compound & symmetry & method & result \\
\hline
CeGdAl2O6 & Imm2, no. 44 & r2SCAN+U & m*_DOS (electrons) 35 m₀; effective density of states for electrons at T = 300 K 5.1e+21 cm^-3; energy separation to the next conduction band of the same spin 0.00 eV; separation between the spin-up and spin-down conduction band minima 0.16 eV; m_dh* 24 m₀; effective density of states in the valence band at 300 K 2.9e+21 cm^-3 \\
HgGe2I4 & R-3m, no. 166 & r2SCAN+rVV10 & m*_DOS (electrons) 0.38 m₀; effective density of states for electrons at T = 300 K 5.8e+18 cm^-3; CB1–CB2 separation 0.05 eV; effective mass (holes) 1.2 m₀; m_dh* 2.3 m₀; effective density of states in the valence band at 300 K 8.9e+19 cm^-3 \\